Computed values

Formula  Space group  System  Method  Remark  Energy of substitution [eV]
Ta₃WIr₄  Pmmm, no. 47  substitutional palladium impurity at the iridium site (next to 4 Ir, 6 Ta and 2 W), 1 out of 16  PBEsol  -  0.48
Ge₂N₂O  Cmc2₁, no. 36  substitutional selenium impurity at the nitrogen site, 1 out of 16  PET-MAD-S 1.6 (machine-learned potential)  -  1.89
rock-salt NbC  Fm-3m  W substituting for Nb, 1 in 16  mBEEF  doubtful  1.71
copper indium ditelluride (CuInTe₂)  I4̄2d, no. 122  substitutional scandium impurity at the copper site, 1 out of 8  PET-OMat-S+D3(BJ) (machine-learned potential)  -  -0.75
Ti₃B₄  C2/m, no. 12  substitutional indium impurity at the titanium site (7-fold site), 1 out of 15  PBEsol  -  3.57
MgWRh₆  P4/mmm, no. 123  substitutional aluminum impurity at the magnesium site, 1 out of 4  rev-vdW-DF2  doubtful: it includes the strain energy of another functional's geometry  -1.32
dimagnesium germanide (Mg₂Ge)  P31m, no. 157  substitutional lithium impurity at the magnesium site (4-fold site), 1 out of 18  PET-OMat-S (machine-learned potential)  -  -0.39
Ir2Ga  P2/m  Rh substituting for Ir (next to 6 Ga and 7 Ir), 1 in 16  MACE-MPA-0 (machine-learned potential)  -  -0.44